2×1-reconstructed Ge(001), otherwise Cl-terminated, reaction SiH2Cl2(g) → SiH2Cl* + Cl* (dissociative adsorption) at the two atoms of one dimer (bare Ge and bare Ge), 2.56 nm² supercell
functional: HSE06-D3(BJ)//r2SCAN+rVV10
remark: r2SCAN+rVV10 missed its lab check on barriers
activation barrier relative to the adsorbed state: 0.64 eV
saddle-point energy relative to the separated reactants: -0.20 eV
reverse barrier: 1.38 eV
overall energy barrier (largest rise from any state to a later one): 0.64 eV

amorphous SiO2 with one OH group to six Si (modelled as Si36O75H6), reaction Si-OH + H2 → Si-H + H2O of one molecule with one Si-OH bond, mean over 3 typical bonds
functional: rev-vdW-DF2 on r2SCAN+rVV10 geometries
remark: barely checked against measurements; the glass is a bond-switching model; probably about 0.2 eV too low, to judge by coupled cluster on molecules
TS energy (relative to the isolated molecule and bare glass): 2.22 eV
barrier height from the molecule's lowest-energy configuration adjacent to the bond: 2.19 eV

OZn, H in an interstitial position (Hᵢ), charge +1, C3v symmetry, local vibrational mode: the 3rd highest of 3, mostly of atoms other than the defect's H, in a phonon gap
functional: RPBE at r2SCAN's lattice
remark: its lab check passed, but had no case like this
mode frequency (harmonic): 344 1/cm

F-modified alpha-Al₂O₃(0001) carrying 15.3 bridging F per nm², after each of 2.2 O per nm² was replaced by 2 F, reaction O(surface) + 2 HF(g) → 2 F(surface) + H2O(g), 1.37 nm² supercell
functional: rev-vdW-DF2//r2SCAN+rVV10
remark: not checked against measurements; a rebuilt layer, which a real surface needn't reach
average reaction energy from zero to this coverage: -0.55 eV
mean differential reaction energy over the coverage step from 1.5 per nm² to this coverage: -1.40 eV

amorphous phase of In-Ga-Zn-O with 1:3:6 cation stoichiometry, O atom (neighbours Ga at 1.84 Å (which has 4 O), Ga at 1.87 Å (5 O), Zn at 1.92 Å (4 O)), sample 4, generated by quenching, no defect introduced, smeared by 1 eV, energy axis anchored to the peak position measured for ZnO
functional: r2SCAN with half a core hole
remark: not checked against measurements; a learned potential made the glass
σ_peak of the O K-edge absorption (single peak): 1.46 Mb

pristine Mo(110), Si atom (bonded to N and 3 C) of intact adsorbed SiMe3(NMe2), surface coverage 0.89 nm⁻²
functional: PBEsol ΔSCF on r2SCAN+rVV10 geometries
remark: not checked against measurements; at best metastable, as a reacted form is lower; the hole is probably overscreened in this small cell
core-level Si 2p3/2 binding-energy shift (relative to Si bonded to N and 3 C in gaseous SiMe3(NMe2), after adding the adsorbate-free surface's work function): 0.19 eV

bare TiN (100) substrate, surface Ti atom (bonded to 5 N, and to O of the adsorbate; 0.1 Å below the adsorbate-free surface's top heavy atom) beside intact adsorbed iPrOH, surface coverage 0.86 nm⁻²
functional: r2SCAN+rVV10
minimum bond distance r_min(Ti–N): 2.06 Å
maximum bond distance r_max(Ti–N): 2.15 Å
length of the Ti-O bond to the adsorbed species: 2.28 Å

wz-ZnO with a cation-site Ca concentration of 33.3%, fully relaxed, single Zn₃₂Ca₁₆O₄₈ SQS, single domain
functional: HSE06 hybrid DFT
remark: not checked against measurements
e33: 1.75 C/m2
e31: -0.59 C/m2
e15: -0.37 C/m2
e31,f piezoelectric coefficient of a substrate-clamped film: -1.94 C/m2

4H-CSi (P6₃mc, No. 186), diffusion of Si-site Te via Si vacancies, path: the lowest for long-range travel within one plane, charge -2
functional: r2SCAN meta-GGA
remark: a rival form or path lies close; not checked against measurements
E_m(ΔV/V_0 = -1.5%, hydrostatic strain): 4.450 eV
E_m(ΔV/V_0 = +1.5%, hydrostatic strain): 4.220 eV
diffusion barrier at -2% equibiaxial strain in the (001) plane: 4.761 eV
diffusion barrier at +2% equibiaxial strain in the (001) plane: 3.922 eV
migration energy at -1% strain under uniaxial stress along [100], most favorable orientation: 4.396 eV
migration energy at +1% strain under uniaxial stress along [100], most favorable orientation: 4.279 eV

In₂O₃ in the amorphous phase, O atom (neighbours In at 2.11 Å (which has 5 O), In at 2.13 Å (6 O), In at 2.16 Å (6 O), In at 2.44 Å (5 O)), sample 4, generated by quenching, no defect introduced, smeared by 1 eV, energy axis anchored to the peak position measured for ZnO
functional: r2SCAN with a full core hole
remark: such values missed their lab check; a learned potential made the glass
O K-edge absorption onset at a cross section of 0.25 Mb: 531.60 eV
absorption-weighted mean photon energy ⟨E⟩ at the O K edge from 528 to 548 eV: 538.36 eV
O K-edge XAS peak position (1st of 2 peaks): 533.4 eV
hν at the 2nd of 2 O K-edge absorption maxima: 540.2 eV

bare W(110) surface, reaction [C5H7O2]* + Ru(EtCp)2 → EtCp* + [C5H7O2]Ru(EtCp)* (Ru(EtCp)2 = bis(ethylcyclopentadienyl)ruthenium) at a full inhibitor layer of acetylacetone (enol) (bound by Hacac → C5H7O2* + ½ H2; 2.7 per nm²), surface cell area 1.48 nm², p = 10 Pa
functional: transition-state theory on optB88-vdW//r2SCAN+rVV10
remark: not checked against measurements; from a constrained structure, not a true saddle; with estimated vibrations
log10 of the forward rate constant from the adsorbed state (s⁻¹) at 250 °C: -36.4

reaction Ni(Cp)* → Ni* + (Cp)* on Al/Ni-terminated NiAl(110) precovered with 12.8 Al per nm², supercell area of 0.94 nm²
functional: optB88-vdW//rev-vdW-DF2
remark: the same calculation in rev-vdW-DF2 missed its lab check on clean surfaces' barriers; the barrier may be too high, as the path starts above the reactants' lowest state; the saddle is mainly another motion than the bond's breaking
energy barrier for the surface reaction from the adsorbed initial state: 0.97 eV